Computed values

Calculations on tetragonal (P42/nmc) Hf0.5Zr0.5O2 with Mn on 6.25% of the cation sites and compensating vacancies on 3.12% of the O sites (stress-free, one quasi-random Hf15Zr15Mn2O62 cell) with r2SCAN+rVV10 yield a mean Z* of Mn of 2.51 e, a mean Z* of Hf of 5.24 e, a mean Z* of Zr of 5.34 e and a mean Z* of O of -2.64 e.
With r2SCAN+rVV10, we obtain for polar orthorhombic (Pca21) ZrO2 with Mn on 6.25% of the cation sites and compensating vacancies on 3.12% of the O sites (stress-free, one quasi-random Zr30Mn2O62 cell) a mean Z* of Mn of 2.45 e, a mean Z* of Zr of 5.33 e and a mean Z* of O of -2.66 e.